crystal & space group & theory & remark & bandgap calculated with spin–orbit coupling (SOC) [eV] \\
\hline
ErHg3 & P63/mmc & DFT (r2SCAN) & 4f levels left out & 0.00 \\
Ti5ZnSb3 & P63/mcm & DFT (r2SCAN) & - & 0.00 \\
Ag2BaGeTe4 & I222 & hybrid DFT (HSE06) & - & 0.06 \\
orthorhombic Tl$_{5}$Tb$_{3}$ & No. 63 & DFT (r2SCAN) & 4f levels left out & 0.00 \\